First-principles data

tetragonal RuIr8 (I4/mmm, tetragonal), under uniaxial strain of -1.5% in the [100] direction by DFT-r2SCAN -> DOS within ~0.2 eV of E_F 0.799 states/eV per atom, energy relative to the unstrained structure 6.470 meV atom⁻¹, uniaxial tensile stress (negative in compression) -9.907 GPa
orthorhombic Pt3PdNi4 (Pmm2, orthorhombic) by optPBE-vdW -> DOS within ~0.2 eV of E_F 1.575 states/eV per atom, spin polarization P close to the Fermi level -47.00 %, highest spin moment of any atom 0.715 Bohr magnetons
tetragonal Hf2MoCd (P4/mmm, tetragonal), at the lattice parameters of Hf2MoIn by OFR2 -> DOS within ~0.2 eV of E_F 0.761 states/eV per atom, average Fermi velocity 3.718 10⁵ m/s
cubic Ti3GaC (Pm-3m, cubic), +3% (001) biaxial strain by vdW-DF -> DOS within ~0.2 eV of E_F 0.793 states/eV per atom, energy relative to the unstrained structure 25.78 meV atom⁻¹, avg. in-plane stress (+ = tension) 8.458 GPa
orthorhombic Ga2AlN2P (Imm2, orthorhombic) by DFT-PBEsol -> DOS within ~0.2 eV of E_F 0.056 states/eV per atom
orthorhombic EuPt (Cmcm, orthorhombic) by optPBE-vdW (remark: doubtful: the average over energy may be far from the value at the Fermi level itself, and can even change the other way) -> DOS within ~0.2 eV of E_F 4.028 states/eV per atom
tetragonal Y2As (P4/nmm, tetragonal) by DFT-HSE06 -> DOS within ~0.2 eV of E_F 0.564 states/eV per atom, G_H 50.78 GPa, Hill-averaged Young's modulus 123.4 GPa, elastic tensor component C11 125.4 GPa, elastic tensor component C12 43.01 GPa, elastic tensor component C13 33.60 GPa
monoclinic HfZrTiTe6 (Cm, monoclinic), under uniaxial strain of +2% in the [010] direction by r2SCAN+D3(BJ) -> DOS within ~0.2 eV of E_F 0.280 states/eV per atom, energy relative to the unstrained structure 2.490 meV atom⁻¹, uniaxial tensile stress (negative in compression) 1.365 GPa
orthorhombic TaCoNi (Cmcm, orthorhombic) by r2SCAN+rVV10 -> DOS within ~0.2 eV of E_F 0.710 states/eV per atom
rhombohedral CaCoNi2Ga4 (R-3m, rhombohedral), +0.75% (10-10) biaxial strain by MVS -> DOS within ~0.2 eV of E_F 0.475 states/eV per atom
Sr2RhNiSi2 (P-4m2) by vdW-DF3-opt2 -> DOS within ~0.2 eV of E_F 0.639 states/eV per atom
MgSc3Pt2 (P4/mmm) by DFT-PBEsol -> DOS within ~0.2 eV of E_F 0.754 states/eV per atom, G_H 43.69 GPa, Hill-averaged Young's modulus 113.0 GPa, elastic tensor component C11 160.1 GPa, elastic tensor component C12 92.66 GPa, elastic tensor component C13 64.37 GPa
orthorhombic Y2Cu2Al (Cmmm, orthorhombic) by BLYP -> DOS within ~0.2 eV of E_F 0.744 states/eV per atom
Ta2Te3 (C2/m), +1% biaxial strain in the (001) plane by vdW-DF-cx -> DOS within ~0.2 eV of E_F 0.362 states/eV per atom
tetragonal TiNi5Cu2 (I4/mmm, tetragonal), +1.6% (001) biaxial strain by r2SCAN+rVV10 (remark: doubtful: the average over energy may be far from the value at the Fermi level itself, and can even change the other way) -> DOS within ~0.2 eV of E_F 0.670 states/eV per atom
hexagonal La2GaAl2Pb (P-6m2, hexagonal), at the lattice parameters of La2GaAl2Ge by LAK -> DOS within ~0.2 eV of E_F 0.353 states/eV per atom